Simulation summary

r2SCAN predicts that a Ga atom (bonded to 4 O; 3.32 Å from the defect) at interstitial H (charge -1; as H on metal; nearest metals Zn at 1.7 Å, In at 2.2 Å, In at 2.2 Å, Ga at 2.9 Å and In at 3.3 Å) in underdense amorphous InGaZnO4 of density 4.75 g/cm³ (remark: not checked against measurements; a learned potential made the glass; usually not the lowest form at this charge; includes a lasting rearrangement of the glass; without the cell's charged background, about 0.2 eV higher per unit of positive charge; with the core hole its sign may differ) has an initial-state Ga 1s core-level shift (CLS) from the mean Ga binding energy in the defect-free film of -0.50 eV and a Ga 1s BE shift (initial state only, same atom, defective minus pristine) of -0.12 eV.